First-principles data

HSE06 gives H$_\text{i}$–Sr$_\text{Hf}$ in monoclinic hafnium oxide (P2$_{1}$/c) (M$_{tot}$ = 0 μ_B at q = +1, M$_{tot}$ = 1 μ_B at q = 0) (remark: one charge is never the lowest (negative U); the host also self-traps holes; from an extrapolated curve; such barriers missed their lab check, and real ones can be far lower) a classical capture barrier from the configuration-coordinate curves (hole capture at charge 0) of 0.40 eV and a Marcus capture barrier (hole capture at charge 0) of 0.48 eV.